Relaxed structures from a DFT study of Ru(cymene)(chd) adsorbed on Ru(10-15) precovered with 11.8 H per nm²

They can include metastable forms and reference structures, such as a clean host or a free molecule. Learned potentials proposed many of the starting structures, and made any amorphous part.

A slab (C16H42Ru101), relaxed in rev-vdW-DF2 with the first 50 atoms held:
159
Lattice="14.2115 0 0 -6.4626 11.9131 0 0 0 27.5" pbc="T T F"
Ru 7.378 0.919 6
Ru 6.086 3.301 6
Ru 4.793 5.684 6
Ru 3.501 8.067 6
Ru 2.208 10.449 6
Ru 0.273 0.148 6.134
Ru -1.02 2.53 6.134
Ru -2.312 4.913 6.134
Ru -3.605 7.296 6.134
Ru -4.897 9.678 6.134
Ru 4.793 1.058 6.803
Ru 3.501 3.441 6.803
Ru 2.208 5.824 6.803
Ru 0.916 8.206 6.803
Ru -0.377 10.589 6.803
Ru 11.899 0.287 6.937
Ru 10.607 2.67 6.937
Ru 9.314 5.053 6.937
Ru 8.022 7.435 6.937
Ru 6.729 9.818 6.937
Ru 2.208 1.198 7.607
Ru 0.916 3.581 7.607
Ru -0.377 5.963 7.607
Ru -1.669 8.346 7.607
Ru -2.962 10.729 7.607
Ru 9.314 0.427 7.741
Ru 8.022 2.81 7.741
Ru 6.729 5.192 7.741
Ru 5.437 7.575 7.741
Ru 4.144 9.957 7.741
Ru -0.377 1.338 8.41
Ru -1.669 3.72 8.41
Ru -2.962 6.103 8.41
Ru -4.254 8.485 8.41
Ru -5.547 10.868 8.41
Ru 6.729 0.567 8.544
Ru 5.437 2.949 8.544
Ru 4.144 5.332 8.544
Ru 2.852 7.714 8.544
Ru 1.559 10.097 8.544
Ru 11.25 1.477 9.214
Ru 9.957 3.86 9.214
Ru 8.665 6.242 9.214
Ru 7.372 8.625 9.214
Ru 6.08 11.008 9.214
Ru 4.144 0.706 9.348
Ru 2.852 3.089 9.348
Ru 1.559 5.471 9.348
Ru 0.267 7.854 9.348
Ru -1.026 10.237 9.348
Ru 8.656 1.609 10.031
Ru 7.374 4.003 10.014
Ru 6.086 6.382 10.003
Ru 4.791 8.769 10.003
Ru 3.494 11.146 10.009
Ru 1.556 0.843 10.107
Ru 0.272 3.223 10.117
Ru -1.028 5.612 10.11
Ru -2.322 7.997 10.128
Ru -3.608 10.386 10.117
Ru 6.065 1.751 10.779
Ru 4.775 4.135 10.798
Ru 3.488 6.518 10.797
Ru 2.185 8.902 10.799
Ru 0.89 11.279 10.79
Ru 13.179 0.962 10.956
Ru 11.888 3.358 10.96
Ru 10.593 5.746 10.966
Ru 9.284 8.141 10.968
Ru 8.02 10.517 10.957
Ru 3.454 1.882 11.625
Ru 2.161 4.258 11.594
Ru 0.871 6.644 11.6
Ru -0.415 9.02 11.598
Ru -1.671 11.428 11.567
Ru 10.576 1.1 11.739
Ru 9.276 3.484 11.737
Ru 8.002 5.893 11.722
Ru 6.726 8.261 11.708
Ru 5.427 10.646 11.697
Ru 0.874 1.985 12.328
Ru -0.39 4.427 12.34
Ru -1.707 6.793 12.359
Ru -2.993 9.11 12.409
Ru -4.286 11.602 12.36
Ru 7.95 1.233 12.507
Ru 6.697 3.63 12.524
Ru 5.443 6.031 12.507
Ru 4.135 8.417 12.504
Ru 2.821 10.779 12.517
Ru 12.619 2.231 13.142
Ru 9.996 6.93 13.146
Ru 11.327 4.592 13.199
H 7.073 5.352 13.242
H 5.739 7.763 13.201
Ru 8.66 9.332 13.21
H 4.408 10.147 13.208
Ru 7.419 11.741 13.202
H 9.507 0.547 13.255
H 8.224 2.916 13.273
Ru 4.145 3.843 13.291
Ru 2.885 6.188 13.3
Ru 1.606 8.531 13.29
Ru 5.428 1.34 13.352
H 11.21 1.274 13.436
H 9.854 3.752 13.444
H -0.141 9.109 13.446
Ru 0.173 10.97 13.405
H 3.652 2.084 13.495
H 2.384 4.395 13.487
H 1.112 6.745 13.483
H -0.039 3.059 13.625
H -1.338 5.426 13.679
H -2.67 7.862 13.714
H 5.649 3.12 13.984
H 1.825 10.229 13.979
Ru -2.436 10.926 13.967
H 4.411 5.492 14.091
H 3.125 7.849 14.091
H 11.678 3.234 14.33
H 10.414 5.559 14.331
H 5.583 9.735 14.785
H 8.632 6.497 14.895
C 6.597 10.106 14.936
H 6.323 7.415 15.123
C 7.616 9.108 15.187
C -5.064 11.019 15.304
C 6.758 11.483 15.253
C 0.344 0.077 15.361
H 1.527 1.888 15.417
C 8.941 9.614 15.39
C 6.864 0.025 15.456
H 12.355 0.189 15.501
C 6.089 1.268 15.454
H -4.047 11.406 15.477
H 7.949 0.081 15.575
H 6.736 2.147 15.55
C -0.267 10.7 15.641
H -0.194 2.126 15.799
C 7.127 7.794 15.779
H -4.47 8.979 15.773
C 0.655 1.438 15.919
H 4.019 1.814 15.862
C 8.192 6.718 15.892
H 0.308 9.807 15.898
C -1.706 10.745 15.94
H 7.76 5.77 16.247
H -2.108 9.766 16.262
C 4.865 1.337 16.384
H 9.009 6.998 16.575
C -2.022 11.877 16.924
H 0.887 1.36 16.997
H 5.679 8.792 17.103
H 5.105 2.007 17.23
C 6.507 8.071 17.164
H -3.086 11.886 17.209
H 6.114 7.138 17.596
H 7.265 8.477 17.853
H -1.461 11.666 17.855

A slab (C16H42Ru101), relaxed in rev-vdW-DF2 with the first 50 atoms held:
159
Lattice="14.2115 0 0 -6.4626 11.9131 0 0 0 27.5" pbc="T T F"
Ru 7.378 0.919 6
Ru 6.086 3.301 6
Ru 4.793 5.684 6
Ru 3.501 8.067 6
Ru 2.208 10.449 6
Ru 0.273 0.148 6.134
Ru -1.02 2.53 6.134
Ru -2.312 4.913 6.134
Ru -3.605 7.296 6.134
Ru -4.897 9.678 6.134
Ru 4.793 1.058 6.803
Ru 3.501 3.441 6.803
Ru 2.208 5.824 6.803
Ru 0.916 8.206 6.803
Ru -0.377 10.589 6.803
Ru 11.899 0.287 6.937
Ru 10.607 2.67 6.937
Ru 9.314 5.053 6.937
Ru 8.022 7.435 6.937
Ru 6.729 9.818 6.937
Ru 2.208 1.198 7.607
Ru 0.916 3.581 7.607
Ru -0.377 5.963 7.607
Ru -1.669 8.346 7.607
Ru -2.962 10.729 7.607
Ru 9.314 0.427 7.741
Ru 8.022 2.81 7.741
Ru 6.729 5.192 7.741
Ru 5.437 7.575 7.741
Ru 4.144 9.957 7.741
Ru -0.377 1.338 8.41
Ru -1.669 3.72 8.41
Ru -2.962 6.103 8.41
Ru -4.254 8.485 8.41
Ru -5.547 10.868 8.41
Ru 6.729 0.567 8.544
Ru 5.437 2.949 8.544
Ru 4.144 5.332 8.544
Ru 2.852 7.714 8.544
Ru 1.559 10.097 8.544
Ru 11.25 1.477 9.214
Ru 9.957 3.86 9.214
Ru 8.665 6.242 9.214
Ru 7.372 8.625 9.214
Ru 6.08 11.008 9.214
Ru 4.144 0.706 9.348
Ru 2.852 3.089 9.348
Ru 1.559 5.471 9.348
Ru 0.267 7.854 9.348
Ru -1.026 10.237 9.348
Ru 8.663 1.615 10.035
Ru 7.378 4.002 10.025
Ru 6.083 6.369 9.993
Ru 4.775 8.767 9.991
Ru 3.499 11.144 10.01
Ru 1.569 0.836 10.142
Ru 0.271 3.229 10.119
Ru -1.035 5.619 10.113
Ru -2.319 8.004 10.138
Ru -3.617 10.386 10.124
Ru 6.059 1.741 10.78
Ru 4.772 4.139 10.759
Ru 3.489 6.519 10.763
Ru 2.199 8.903 10.78
Ru 0.899 11.284 10.786
Ru 13.172 0.973 10.924
Ru 10.585 5.744 10.95
Ru 9.288 8.133 10.933
Ru 8.017 10.515 10.947
Ru 11.88 3.358 10.951
Ru 3.509 1.922 11.624
Ru 2.203 4.253 11.605
Ru 0.883 6.648 11.606
Ru -0.392 9.04 11.608
Ru -1.686 11.439 11.617
Ru 10.576 1.098 11.749
Ru 9.281 3.49 11.749
Ru 7.985 5.885 11.733
Ru 6.676 8.24 11.677
Ru 5.433 10.622 11.722
Ru 0.849 2.049 12.341
Ru -0.409 4.448 12.353
Ru -1.713 6.782 12.377
Ru -3.021 9.155 12.397
Ru 7.945 1.253 12.497
Ru 6.638 3.622 12.514
Ru 5.421 5.994 12.486
Ru 4.12 8.4 12.479
Ru 2.834 10.737 12.521
Ru -4.321 11.542 12.552
H 2.507 1.416 13.025
H 1.289 5.299 13.038
H -0.093 7.628 12.999
Ru 12.597 2.261 13.137
Ru 9.996 6.918 13.127
H 9.519 0.535 13.212
H 8.21 2.947 13.246
Ru 11.34 4.612 13.161
Ru 8.625 9.308 13.154
H 4.476 10.112 13.245
Ru 7.325 11.757 13.163
Ru 4.148 3.855 13.268
H 7.018 5.353 13.272
Ru 2.908 6.179 13.346
Ru 1.609 8.537 13.263
Ru 5.444 1.356 13.364
H 9.857 3.74 13.437
H 7.167 8.287 13.357
Ru 0.257 10.973 13.387
H 11.21 1.272 13.455
H -1.147 9.787 13.596
H -0.1 3.117 13.655
H -2.677 7.815 13.68
H 4.46 7.029 13.82
H 1.884 10.195 14.008
Ru -2.277 10.987 14.117
H 4.483 2.517 14.326
H 11.731 3.277 14.34
H 10.408 5.576 14.312
H 3.373 4.912 14.529
H 2.147 7.302 14.496
C -4.541 11.312 14.821
H 8.502 6.805 14.894
H 2.216 2.193 15.025
C 0.923 0.436 15.146
C -4.937 9.909 15.124
C 6.92 10.628 15.089
C 7.898 9.549 15.244
H 5.866 10.368 15.216
C 13.785 0.062 15.346
H -3.57 11.63 15.35
C 7.081 0.225 15.384
H 8.166 0.361 15.381
C 6.21 1.396 15.446
H 6.768 2.342 15.426
C 1.405 1.77 15.637
H 6.447 8.035 15.586
H -4.175 9.254 15.552
C 0.071 10.858 15.649
H 13.072 0.802 15.718
H 0.592 2.506 15.691
C 8.352 7.125 15.949
H 0.731 10.027 15.91
C 7.421 8.327 16.021
C -1.354 10.793 16.024
H 4.267 1.943 16.258
H 9.338 7.329 16.396
H -1.656 9.786 16.361
H 7.92 6.259 16.473
C 5.159 1.381 16.568
H 1.806 1.63 16.659
C -1.694 11.881 17.047
H -2.759 11.844 17.332
H 5.579 1.943 17.422
C 7.187 8.729 17.489
H 6.478 9.565 17.574
H 8.135 9.037 17.959
H -1.129 11.645 17.969
H 6.784 7.88 18.059

A slab (C16H42Ru101), relaxed in rev-vdW-DF2 with the first 50 atoms held:
159
Lattice="14.2115 0 0 -6.4626 11.9131 0 0 0 27.5" pbc="T T F"
Ru 7.378 0.919 6
Ru 6.086 3.301 6
Ru 4.793 5.684 6
Ru 3.501 8.067 6
Ru 2.208 10.449 6
Ru 0.273 0.148 6.134
Ru -1.02 2.53 6.134
Ru -2.312 4.913 6.134
Ru -3.605 7.296 6.134
Ru -4.897 9.678 6.134
Ru 4.793 1.058 6.803
Ru 3.501 3.441 6.803
Ru 2.208 5.824 6.803
Ru 0.916 8.206 6.803
Ru -0.377 10.589 6.803
Ru 11.899 0.287 6.937
Ru 10.607 2.67 6.937
Ru 9.314 5.053 6.937
Ru 8.022 7.435 6.937
Ru 6.729 9.818 6.937
Ru 2.208 1.198 7.607
Ru 0.916 3.581 7.607
Ru -0.377 5.963 7.607
Ru -1.669 8.346 7.607
Ru -2.962 10.729 7.607
Ru 9.314 0.427 7.741
Ru 8.022 2.81 7.741
Ru 6.729 5.192 7.741
Ru 5.437 7.575 7.741
Ru 4.144 9.957 7.741
Ru -0.377 1.338 8.41
Ru -1.669 3.72 8.41
Ru -2.962 6.103 8.41
Ru -4.254 8.485 8.41
Ru -5.547 10.868 8.41
Ru 6.729 0.567 8.544
Ru 5.437 2.949 8.544
Ru 4.144 5.332 8.544
Ru 2.852 7.714 8.544
Ru 1.559 10.097 8.544
Ru 11.25 1.477 9.214
Ru 9.957 3.86 9.214
Ru 8.665 6.242 9.214
Ru 7.372 8.625 9.214
Ru 6.08 11.008 9.214
Ru 4.144 0.706 9.348
Ru 2.852 3.089 9.348
Ru 1.559 5.471 9.348
Ru 0.267 7.854 9.348
Ru -1.026 10.237 9.348
Ru 8.662 1.615 10.038
Ru 7.378 4.001 10.026
Ru 6.083 6.372 9.997
Ru 4.778 8.766 9.999
Ru 3.497 11.145 10.012
Ru 1.56 0.845 10.124
Ru 0.268 3.233 10.11
Ru -1.035 5.615 10.115
Ru -2.32 8.003 10.137
Ru -3.617 10.386 10.123
Ru 6.058 1.741 10.786
Ru 4.772 4.138 10.759
Ru 3.488 6.519 10.764
Ru 2.196 8.903 10.78
Ru 0.899 11.281 10.78
Ru 13.174 0.976 10.926
Ru 8.007 10.49 10.943
Ru 11.884 3.354 10.959
Ru 10.585 5.745 10.953
Ru 9.287 8.137 10.957
Ru 3.496 1.914 11.635
Ru 2.204 4.255 11.605
Ru 0.881 6.646 11.603
Ru -0.394 9.043 11.615
Ru -1.69 11.434 11.61
Ru 7.99 5.885 11.733
Ru 6.688 8.246 11.683
Ru 5.434 10.617 11.717
Ru 10.581 1.096 11.752
Ru 9.281 3.489 11.752
Ru 0.873 2.03 12.342
Ru -0.405 4.445 12.358
Ru -1.71 6.783 12.377
Ru -3.008 9.176 12.403
Ru -4.331 11.561 12.402
Ru 7.947 1.238 12.497
Ru 6.634 3.628 12.511
Ru 5.417 5.996 12.487
Ru 4.117 8.399 12.484
Ru 2.816 10.737 12.528
H 1.284 5.298 13.043
H -0.11 7.656 13.004
H 2.456 1.371 13.088
Ru 12.623 2.245 13.148
Ru 10.012 6.922 13.136
Ru 7.374 11.733 13.128
H 9.531 0.53 13.211
H 8.218 2.946 13.225
Ru 11.347 4.612 13.166
Ru 8.681 9.355 13.199
H 4.467 10.11 13.241
Ru 4.143 3.846 13.268
H 7.016 5.359 13.269
Ru 2.903 6.179 13.345
H 7.232 8.316 13.34
Ru 1.601 8.536 13.263
Ru 5.435 1.362 13.364
H 9.865 3.729 13.434
Ru 0.216 10.964 13.38
H 11.223 1.266 13.454
H -0.066 3.076 13.672
H -2.673 7.809 13.685
H -1.321 9.834 13.71
H 4.456 7.027 13.821
H 1.852 10.191 14.005
Ru -2.388 11.082 14.121
H 4.385 2.454 14.301
H 11.746 3.276 14.337
H 10.399 5.573 14.318
H 3.37 4.912 14.525
H 2.141 7.299 14.495
H 8.398 6.767 14.847
H 5.914 10.489 15.119
C 6.993 10.669 15.073
H 2.071 2.198 15.18
C 13.933 0.083 15.337
C 7.124 0.331 15.321
H 8.211 0.44 15.282
H 6.857 2.455 15.336
H 6.29 8.068 15.328
C 7.859 9.51 15.256
C 6.287 1.521 15.403
C -4.949 9.787 15.371
C 1.101 0.316 15.62
H 13.214 0.866 15.597
C 0.093 10.974 15.61
C -4.479 11.142 15.594
H -4.289 8.984 15.706
C 8.084 7.029 15.88
C 7.216 8.281 15.893
H 0.744 10.151 15.919
C 1.546 1.691 16.011
C -1.327 10.959 16.018
H -3.527 11.263 16.115
H 4.386 2.104 16.283
H 0.69 2.324 16.282
H 7.523 6.162 16.261
H -1.634 9.963 16.386
H 8.989 7.142 16.497
C 5.286 1.542 16.565
H 2.243 1.657 16.861
C 4.917 0.14 17.074
C 6.822 8.628 17.341
H 5.748 2.113 17.392
H 6.15 9.497 17.383
H 3.895 0.134 17.486
H 6.308 7.776 17.81
H 7.718 8.86 17.94
H -0.889 11.796 17.928

A slab (C16H42Ru101), relaxed in rev-vdW-DF2 with the first 50 atoms held:
159
Lattice="14.2115 0 0 -6.4626 11.9131 0 0 0 27.5" pbc="T T F"
Ru 7.378 0.919 6
Ru 6.086 3.301 6
Ru 4.793 5.684 6
Ru 3.501 8.067 6
Ru 2.208 10.449 6
Ru 0.273 0.148 6.134
Ru -1.02 2.53 6.134
Ru -2.312 4.913 6.134
Ru -3.605 7.296 6.134
Ru -4.897 9.678 6.134
Ru 4.793 1.058 6.803
Ru 3.501 3.441 6.803
Ru 2.208 5.824 6.803
Ru 0.916 8.206 6.803
Ru -0.377 10.589 6.803
Ru 11.899 0.287 6.937
Ru 10.607 2.67 6.937
Ru 9.314 5.053 6.937
Ru 8.022 7.435 6.937
Ru 6.729 9.818 6.937
Ru 2.208 1.198 7.607
Ru 0.916 3.581 7.607
Ru -0.377 5.963 7.607
Ru -1.669 8.346 7.607
Ru -2.962 10.729 7.607
Ru 9.314 0.427 7.741
Ru 8.022 2.81 7.741
Ru 6.729 5.192 7.741
Ru 5.437 7.575 7.741
Ru 4.144 9.957 7.741
Ru -0.377 1.338 8.41
Ru -1.669 3.72 8.41
Ru -2.962 6.103 8.41
Ru -4.254 8.485 8.41
Ru -5.547 10.868 8.41
Ru 6.729 0.567 8.544
Ru 5.437 2.949 8.544
Ru 4.144 5.332 8.544
Ru 2.852 7.714 8.544
Ru 1.559 10.097 8.544
Ru 11.25 1.477 9.214
Ru 9.957 3.86 9.214
Ru 8.665 6.242 9.214
Ru 7.372 8.625 9.214
Ru 6.08 11.008 9.214
Ru 4.144 0.706 9.348
Ru 2.852 3.089 9.348
Ru 1.559 5.471 9.348
Ru 0.267 7.854 9.348
Ru -1.026 10.237 9.348
Ru 8.661 1.621 10.019
Ru 7.373 4.002 10.019
Ru 6.073 6.383 10.03
Ru 4.792 8.769 10.013
Ru 3.497 11.138 10.021
Ru 1.56 0.832 10.12
Ru 0.278 3.224 10.121
Ru -1.024 5.608 10.108
Ru -2.313 7.99 10.129
Ru -3.617 10.377 10.119
Ru 6.062 1.748 10.753
Ru 4.774 4.146 10.763
Ru 3.512 6.519 10.777
Ru 2.197 8.909 10.765
Ru 0.907 11.283 10.763
Ru 11.87 3.359 10.941
Ru 9.297 8.12 10.926
Ru 7.988 10.515 10.918
Ru 13.169 0.967 10.951
Ru 10.583 5.745 10.953
Ru 3.512 1.893 11.611
Ru 2.211 4.284 11.634
Ru 0.886 6.634 11.586
Ru -0.396 9.043 11.583
Ru -1.71 11.44 11.607
Ru 10.563 1.098 11.731
Ru 9.275 3.491 11.739
Ru 7.969 5.889 11.754
Ru 6.684 8.246 11.766
Ru 5.399 10.664 11.759
H 2.518 7.483 12.198
Ru -2.953 9.162 12.345
Ru 0.854 2.05 12.351
Ru -0.379 4.394 12.354
Ru -1.632 6.783 12.387
Ru -4.316 11.509 12.417
Ru 7.928 1.225 12.506
Ru 6.646 3.596 12.514
Ru 5.367 5.966 12.518
Ru 2.765 10.792 12.483
Ru 4.156 8.47 12.654
H 2.507 1.319 12.977
Ru 12.592 2.244 13.143
H 1.195 3.75 13.119
Ru 10.048 6.951 13.134
H -0.076 7.544 13.109
Ru 8.694 9.25 13.131
H -1.504 10.198 13.059
H 8.212 2.923 13.244
Ru 11.363 4.574 13.187
H 6.952 5.264 13.243
H 9.504 0.535 13.255
Ru 5.454 1.434 13.301
Ru 4.189 3.719 13.277
Ru 1.484 8.598 13.305
Ru 0.252 10.953 13.288
Ru 7.398 11.738 13.259
H 11.044 1.514 13.42
H 9.864 3.769 13.433
Ru 2.904 6.127 13.435
H 8.465 6.338 13.448
H -2.595 7.75 13.637
H -1.322 5.414 13.701
Ru 6.286 9.477 13.929
H 12.627 0.771 14.1
H 10.362 5.572 14.27
H 11.69 3.289 14.359
H 3.181 4.65 14.375
H 6.04 0.193 14.486
H 4.706 2.534 14.532
H 0.782 9.798 14.502
C -4.178 11.479 14.616
H 3.233 0.087 14.789
C -4.111 10.041 14.818
H 1.782 2.272 14.901
H 5.503 6.305 14.935
C 3.769 8.965 14.871
H -3.107 9.602 14.876
H 3.253 9.935 14.897
C 1.072 0.253 15.095
C 2.876 7.823 15.107
C 9.021 9.272 15.336
H -0.749 2.402 15.408
C 3.411 6.555 15.5
H 1.848 8.048 15.462
C 7.705 11.384 15.503
H -4.019 7.462 15.627
C 5.068 9.003 15.571
C 7.751 9.933 15.612
C 1.299 1.65 15.68
C 4.888 6.488 15.843
H 8.45 7.266 15.947
C 9.295 7.963 16.031
H 2.752 5.938 16.123
H 5.182 9.961 16.113
H 6.914 11.886 16.065
C 0.051 2.376 16.169
H 0.295 3.422 16.408
H 3.281 1.173 16.546
H 5.082 5.634 16.51
C 5.349 7.804 16.469
H 7.213 9.521 16.468
H 6.414 7.731 16.738
C 2.297 1.547 16.855
H -0.361 1.91 17.079
H 9.484 8.145 17.105
H 2.445 2.544 17.297
H 4.799 7.956 17.42
H 1.9 0.881 17.639

A slab (C16H42Ru101), relaxed in rev-vdW-DF2 with the first 50 atoms held:
159
Lattice="14.2115 0 0 -6.4626 11.9131 0 0 0 27.5" pbc="T T F"
Ru 7.378 0.919 6
Ru 6.086 3.301 6
Ru 4.793 5.684 6
Ru 3.501 8.067 6
Ru 2.208 10.449 6
Ru 0.273 0.148 6.134
Ru -1.02 2.53 6.134
Ru -2.312 4.913 6.134
Ru -3.605 7.296 6.134
Ru -4.897 9.678 6.134
Ru 4.793 1.058 6.803
Ru 3.501 3.441 6.803
Ru 2.208 5.824 6.803
Ru 0.916 8.206 6.803
Ru -0.377 10.589 6.803
Ru 11.899 0.287 6.937
Ru 10.607 2.67 6.937
Ru 9.314 5.053 6.937
Ru 8.022 7.435 6.937
Ru 6.729 9.818 6.937
Ru 2.208 1.198 7.607
Ru 0.916 3.581 7.607
Ru -0.377 5.963 7.607
Ru -1.669 8.346 7.607
Ru -2.962 10.729 7.607
Ru 9.314 0.427 7.741
Ru 8.022 2.81 7.741
Ru 6.729 5.192 7.741
Ru 5.437 7.575 7.741
Ru 4.144 9.957 7.741
Ru -0.377 1.338 8.41
Ru -1.669 3.72 8.41
Ru -2.962 6.103 8.41
Ru -4.254 8.485 8.41
Ru -5.547 10.868 8.41
Ru 6.729 0.567 8.544
Ru 5.437 2.949 8.544
Ru 4.144 5.332 8.544
Ru 2.852 7.714 8.544
Ru 1.559 10.097 8.544
Ru 11.25 1.477 9.214
Ru 9.957 3.86 9.214
Ru 8.665 6.242 9.214
Ru 7.372 8.625 9.214
Ru 6.08 11.008 9.214
Ru 4.144 0.706 9.348
Ru 2.852 3.089 9.348
Ru 1.559 5.471 9.348
Ru 0.267 7.854 9.348
Ru -1.026 10.237 9.348
Ru 8.666 1.618 10.018
Ru 7.37 4.002 10.021
Ru 6.08 6.38 10.019
Ru 4.788 8.765 10.016
Ru 3.495 11.148 10.018
Ru 1.564 0.846 10.12
Ru 0.27 3.23 10.119
Ru -1.023 5.617 10.118
Ru -2.319 7.992 10.112
Ru -3.604 10.373 10.116
Ru 6.066 1.75 10.766
Ru 4.773 4.132 10.765
Ru 3.481 6.514 10.764
Ru 2.187 8.897 10.769
Ru 0.895 11.279 10.768
Ru 11.878 3.36 10.948
Ru 10.58 5.738 10.94
Ru 9.285 8.125 10.939
Ru 13.172 0.978 10.951
Ru 8 10.512 10.951
Ru 3.486 1.894 11.62
Ru 2.193 4.273 11.619
Ru 0.907 6.654 11.621
Ru -0.379 9.047 11.638
Ru -1.684 11.43 11.621
Ru 10.584 1.118 11.731
Ru 9.284 3.499 11.732
Ru 8.001 5.882 11.724
Ru 6.705 8.258 11.73
Ru 5.422 10.648 11.722
Ru 0.887 2.027 12.376
Ru -0.396 4.413 12.377
Ru -1.729 6.771 12.377
Ru -3.02 9.159 12.375
Ru -4.271 11.559 12.376
Ru 7.96 1.235 12.51
Ru 6.664 3.618 12.512
Ru 5.372 5.993 12.513
Ru 4.082 8.377 12.509
Ru 2.792 10.772 12.505
Ru 12.565 2.199 13.149
Ru 11.271 4.589 13.147
Ru 9.985 6.96 13.148
H -1.375 8.503 13.098
Ru 8.7 9.329 13.148
H 9.59 0.589 13.239
H 8.291 2.958 13.248
H 6.995 5.338 13.244
H 5.708 7.717 13.234
H 4.431 10.097 13.195
Ru 7.399 11.721 13.156
Ru 5.441 1.41 13.288
Ru 4.146 3.785 13.285
Ru 2.853 6.173 13.286
Ru 1.59 8.557 13.294
Ru 0.287 10.961 13.295
H 1.301 0.695 13.625
H -0.023 3.075 13.648
H -1.346 5.462 13.67
H -3.913 10.192 13.673
H 12.638 0.704 14.156
H 11.373 3.083 14.179
H 10.107 5.484 14.201
H 8.823 7.87 14.207
H 7.491 10.217 14.171
H 6.045 0.207 14.487
H 4.724 2.561 14.477
H 3.378 4.912 14.459
H 2.169 7.331 14.486
H 0.976 9.782 14.477
H 4.474 11.354 14.97
H 5.515 9.114 15.203
H 6.386 7.086 15.507
H 0.449 0.31 15.703
C 4.348 10.803 15.904
C 4.944 9.523 16.038
H 10.038 1.468 16.079
H 8.449 0.728 16.346
H 4.022 6.424 16.268
C 6.701 7.186 16.558
H 7.452 7.988 16.611
H -5.337 10.207 16.581
C 0.518 0.378 16.802
C 9.457 0.848 16.778
H 12.897 1.63 16.831
H 7.185 6.238 16.837
H 1.256 1.179 17.006
C 3.636 11.419 16.97
C 13.377 0.791 17.346
C 4.422 6.389 17.294
C 4.891 8.83 17.284
C -5.48 10.946 17.388
H 4.837 5.383 17.458
C 5.51 7.46 17.478
Ru 5.732 10.882 17.644
H 9.357 1.387 17.731
H -4.495 11.052 17.882
H 3.582 6.538 17.989
C 3.583 10.722 18.211
C 4.181 9.44 18.358
C 7.725 10.406 18.386
H 5.862 7.418 18.526
C 13.067 0.607 18.728
H 7.91 9.384 18.736
H 3.088 11.188 19.066
H 12.43 1.29 19.294
H 4.145 8.935 19.326
C 7.047 11.282 19.292
H 6.765 10.991 20.306
